[DFT-r2SCAN] wurtzite mercuric selenide: theoretical band gap Eg = 0.00 eV; vs measured: HgSe (F-43m): band gap 0.0 eV (zero-gap material)
[r2SCAN+U+rVV10] TiSiO3 [C2/m]: relative weight of four-phonon processes in the scattering of heat-conducting phonons at 300 K (r2SCAN+U Boltzmann transport) = 5.0 %, thermal-conductivity-weighted median phonon mean free path Λ50 at 300 K (Boltzmann transport, r2SCAN with Hubbard U) = 87.4 nm